trigonal indium aluminum nitride InAl$_{3}$N$_{4}$ (P3m1, No. 156)
functional: DFT-r2SCAN
remark: without LO-TO splitting
highest Γ-point phonon frequency: 836 cm-1

monoclinic B4 N3 P1 (Cm, No. 8), (001) biaxial strain, ε$_{∥}$ = -1.5%, ε$_{⊥}$ = 0
functional: GFN1-xTB (tight binding)
energy relative to the unstrained structure: 7.982 meV per atom
⟨σ$_{∥}$⟩ (tension positive): -11.95 GPa

cubic rhodium arsenide Rh$_{2}$As (Fm-3m, No. 225)
functional: PET-OMAD-S (machine-learned potential)
bulk modulus: 192 GPa

cubic H3 I1 Rb4 (Pm-3m, No. 221)
functional: DFT-r2SCAN
average volume per atom: 38.3 Å^3/atom

NbRuP (F-43m)
functional: DFT-PBEsol
remark: without LO-TO splitting
highest Γ-point phonon frequency: 285 cm-1

orthorhombic gold indium boride Au$_{2}$In$_{2}$B (Immm, No. 71), lattice fixed to that of Ir$_{2}$In$_{2}$B
functional: DFT-r2SCAN
average DOS within approximately ±0.2 eV of the Fermi level: 0.353 states/eV per atom

tetragonal barium niobium nickel arsenide BaNbNiAs$_{2}$ (I-4m2, No. 119)
functional: DFT-HSE06
average DOS within approximately ±0.2 eV of the Fermi level: 0.543 states/eV per atom

CdZn3Te4 (P-4m2), -0.8% biaxial strain in the (001) plane
functional: DFT-r2SCAN
average volume per atom: 29.9 Å^3/atom

monoclinic Lu$_{2}$CuAl$_{3}$ intermetallic (Cm, No. 8)
functional: MACE-MPA-0 (machine-learned potential)
average volume per atom: 19.4 Å^3/atom

rhombohedral indium gallium antimonide In$_{2}$Ga$_{3}$Sb$_{5}$ (R3m, No. 160)
functional: DFT-PBEsol
bulk modulus: 47 GPa

orthorhombic Ge1 Nb1 Si1 Ta1 (Pmm2, No. 25)
functional: r2SCAN-L
average DOS within approximately ±0.2 eV of the Fermi level: 0.418 states/eV per atom
mean Fermi velocity ⟨v$_{F}$⟩: 6.132 10⁵ m/s

cubic MgSc$_{2}$In intermetallic (Fm-3m, No. 225)
functional: BLYP
average volume per atom: 23.2 Å^3/atom

trigonal As1 Ga2 In1 Sb2 (P3m1, No. 156), (0001) plane strained biaxially by -2.4%
functional: DFT-r2SCAN
average volume per atom: 27.9 Å^3/atom

tetragonal lanthanum ruthenium gallium carbide LaRu$_{2}$Ga$_{2}$C (P4/mmm, No. 123)
functional: PET-OMAD-S (machine-learned potential)
heat of formation: -0.42 eV per atom

orthorhombic V$_{5}$Pb intermetallic (Cmmm, No. 65)
functional: DFT-r2SCAN
heat of formation: 0.12 eV per atom

orthorhombic Al3 As1 Ga1 Sb3 (Pmm2, No. 25)
functional: DFT (LDA)
computed bandgap: 0.48 eV

orthorhombic Ag2 Cd1 S2 Te2 Ti1 (Fmm2, No. 42)
functional: r2SCAN+rVV10
remark: doubtful: it includes the strain energy of another functional's geometry
heat of formation: -0.57 eV per atom

tetragonal Ti$_{4}$Fe intermetallic (I4/m, No. 87)
functional: DFT-r2SCAN
remark: without LO-TO splitting
highest Γ-point phonon frequency: 283 cm-1

Al4N3P (Cm)
functional: DFT-PBEsol
average volume per atom: 12.6 Å^3/atom

tetragonal Ge2 Si3 Sn1 (I-4m2, No. 119)
functional: PET-OMat-S (machine-learned potential)
average volume per atom: 23.7 Å^3/atom

rhombohedral calcium hafnium nitride CaHfN$_{2}$ (R-3m, No. 166)
functional: DFT-r2SCAN
remark: without LO-TO splitting
highest Γ-point phonon frequency: 637 cm-1

trigonal As2 Mg1 O6 (P-31m, No. 162), -2.4% [11-20] uniaxial strain, lateral dimensions fixed
functional: SevenNet-l3i5 (machine-learned potential)
remark: without LO-TO splitting
highest Γ-point phonon frequency: 717 cm-1

tetragonal CdRu$_{2}$Al$_{3}$ intermetallic (P4/mmm, No. 123)
functional: PET-OMAD-S (machine-learned potential)
average volume per atom: 14.7 Å^3/atom

trigonal Ag$_{2}$In$_{3}$ intermetallic (P-3m1, No. 164)
functional: vdW-DF2
heat of formation: 0.02 eV per atom